First-principles data

Calculations on vanadium on the tin site in a sheet of Hf$_2$SnSe$_6$ (1 out of 4) with DFT-LDA (remark: doubtful: it includes the strain energy of another functional's geometry) yield a substitution energy of -0.89 eV.